Calculated properties

According to r²SCAN, F trapped at a vacancy of Zr in ZrSi2 (Cmcm) (F next to 1 Si, host Si displaced off the lattice sites) has a vibrational energy ħω of F in the fixed host (lowest of three modes) of 32 meV, a vibrational energy ħω of F in the fixed host (middle of three modes) of 35 meV and a vibrational energy ħω of F in the fixed host (highest of three modes) of 66 meV.